Within transition-state theory on optB88-vdW//r2SCAN+rVV10 (no better than guessing on published processes), the initial uptake of bis(cyclopentadienyl)ruthenium after the inhibitor 3-hexyne (100 Pa; a layer with a one-molecule gap in each cell wherever it stays) on bare Cu(111) vs. methylated a-SiO2 as a SiOCH model (2.8 nm⁻² Si-CH3, 1.4 nm⁻² OH) (P_prec = 10 Pa) (remark: r2SCAN+rVV10 missed its lab check on sticking probabilities; first steps on ideal surfaces, not a film's selectivity; one patch of a glass that a learned potential made; the slab may have a lower form; this approach missed its lab check on selectivity; uptake on Cu(111) is rough; uptake on SiOCH may be too low) is found to have an orders of magnitude by which uptake on Cu(111) is faster than on SiOCH at 150 °C of 11.2, an orders of magnitude by which uptake on Cu(111) is faster than on SiOCH at 250 °C of 8.3 and an orders of magnitude by which uptake on Cu(111) is faster than on SiOCH at 350 °C of 6.5.